Calculated properties

With HSE06, we obtain for N on Si's site near the interface of pseudomorphic Si0.75Ge0.25 on Si(001) (3.1 Å from interface 1 on the Si₀.₇₅Ge₀.₂₅ side, site with 4 Si neighbors) (remark: one site in one model) a net spin magnetic moment in charge state +1 of 0.00 μB, a length of the shortest bond formed by the N atom, with Si, charge state +1 of 1.990 Å and an IAO charge on the nitrogen atom (q = +1) of -0.79 e.

With HSE06, we obtain for an As dangling bond (backed by one Al, one Ga and one In) with added SH near the interface of Al2O3 on As-terminated In0.5Ga0.5As(001) (0.8 Å into In₀.₅Ga₀.₅As from its As-terminated (001) underside, which forms interface 2 with Al₂O₃) (remark: one site in one model; the passivant also bonds to other atoms) a net spin magnetic moment in charge state 0 of 0.00 μB.

Calculations on N on O's site near the interface of SiO2 on the polar faces of Al0.25Ga0.75N (1.2 Å into the amorphous SiO2 from interface 2, the N face, (000-1), of Al0.25Ga0.75N against SiO2, at a site bonded to 2 Si) with HSE06 (remark: one site in one model) yield a net spin magnetic moment in charge state -1 of 0.00 μB, a length of the shortest bond formed by the N atom, with Si, charge state -1 of 1.718 Å and an IAO charge on the nitrogen atom (q = -1) of -1.13 e.

With HSE06, we obtain for N_Si + H near the Si₄O₅N₂/Si(001) interface (distance from interface 1 into the Si: 7.3 Å) (remark: one site in one model) a net spin magnetic moment in charge state +1 of 1 μB and a maximum on-site spin moment from Hirshfeld partitioning, on Si, charge state +1 of 0.43 μB.

Calculations on interstitial O near the interface of amorphous HfO2 on amorphous Al2O3 (4.4 Å into the amorphous HfO2 from interface 2, bonded to 1 Hf + 2 O at charge +2, bonded to 3 Hf at charge -2) with HSE06 (remark: one site in one model) yield a net spin magnetic moment in charge state 0 of 0.00 μB, an O–O bond length, the shortest bond of the O atom, in charge state 0 of 1.457 Å and an IAO charge on the oxygen atom (q = 0) of -0.42 e.

Calculations on the H interstitial near the amorphous Al₂O₃/bixbyite In₂O₃(001) interface (within amorphous Al₂O₃, 1.2 Å off interface 1, attached to 1 O in charge state q = +1, to 2 In in charge state q = -1) with HSE06 (remark: one site in one model) yield a net spin magnetic moment in charge state 0 of 1 μB, an IAO charge on the hydrogen atom (q = 0) of 0.04 e and a maximum on-site spin moment from Hirshfeld partitioning, on H, charge state 0 of 0.41 μB.

With HSE06, we obtain for interstitial H near the interface of ZrO2/SiO2 on Si(001) (2.4 Å into the amorphous ZrO2 from interface 2, the first interface of SiO2 with ZrO2, bonded to 1 O at charge +1, bonded to 2 Zr at charge -1) (remark: one site in one model) a net spin magnetic moment in charge state +1 of 0.00 μB, a length of the shortest bond formed by the H atom, with O, charge state +1 of 0.963 Å and an IAO charge on the hydrogen atom (q = +1) of 0.40 e.

With HSE06, we obtain for V_O with 2 added H near the a-HfO₂/a-SiO₂ interface (at a depth of 2.0 Å in amorphous HfO₂ from interface 1) (remark: one site in one model) a net spin magnetic moment in charge state 0 of 0.00 μB.

With HSE06-D3(BJ) on r²SCAN+rVV10 geometries, we obtain for one HF molecule on free-standing graphene with a four-atom hole (one C and its three neighbours) (at the transition state for permeation) (remark: the spin state depends on the k-mesh) a net magnetic moment of 2 μB.

Calculations on a V_N–H complex near the Si₃N₄/polar GaN interface (interface 1 (Si₃N₄ on Ga-polar GaN(0001)), 3.9 Å into the GaN) with HSE06 (remark: one site in one model; the passivant doesn't stay bonded at the defect) yield a net spin magnetic moment in charge state +2 of 0.00 μB and an IAO charge on the hydrogen atom (q = +2) of -0.17 e.

With HSE06, we obtain for O_i near the SiO₂/GaN interfaces (polar faces of GaN) (6.2 Å into the amorphous SiO2 from interface 1, the Ga face, (0001), of GaN against SiO2, bonded to 1 O + 1 Si at charge +1, bonded to 1 Ga + 1 Si at charge -2) (remark: one site in one model) a net spin magnetic moment in charge state 0 of 0.00 μB, an O–O bond length, the shortest bond of the O atom, in charge state 0 of 1.452 Å and an IAO charge on the oxygen atom (q = 0) of -0.49 e.

With HSE06, we obtain for a V_O–2H complex near the GeO₂/Ge(001) interface (at a depth of 0.4 Å in amorphous GeO₂ from interface 1) (remark: one site in one model) a net spin magnetic moment in charge state 0 of 0.00 μB.

Calculations on an O vacancy near the interface of amorphous HfO2 on monolayer MoS2 (3.0 Å into the amorphous HfO2 from interface 2, at a site bonded to 4 Hf) with HSE06+D3(BJ) (remark: one site in one model) yield a net spin magnetic moment in charge state 0 of 0.00 μB and a d_min(Hf–Hf) across the vacancy, q = 0 of 3.22 Å.

With HSE06, we obtain for an adatom of Pd on free-standing monolayer 1T-ZrS2 (remark: such sites, shapes and spins missed their lab check) a total spin magnetisation (q = +2) of 2 μB, a shortest Pd–S bond length, charge state +2 of 2.36 Å, a vertical height of Pd above the outermost atomic layer of the monolayer, charge state +2 of 1.19 Å, a Bader charge on Pd (q = +2) of 0.53 e, a total spin magnetisation (q = +1) of 1 μB and a shortest Pd–S bond length, charge state +1 of 2.34 Å.

With RPBE-D3(0) on r²SCAN+rVV10 geometries, we obtain for one B atom on free-standing monolayer h-BN with a six-atom hole (one ring) whose 6 rim atoms each carry one H (where it lands) a net magnetic moment of 1 μB.

With HSE06, we obtain for extra H atom at an interstitial site near the amorphous Al₂O₃/amorphous Si₃N₄ interface (within amorphous Al₂O₃, 0.5 Å off interface 2, attached to 1 O in charge state q = +1, to 2 Al in charge state q = -1) (remark: one site in one model; its depth differs with its charge) a net spin magnetic moment in charge state -1 of 0.00 μB, a length of the shortest bond formed by the H atom, with Al, charge state -1 of 1.538 Å and an IAO charge on the hydrogen atom (q = -1) of -0.28 e.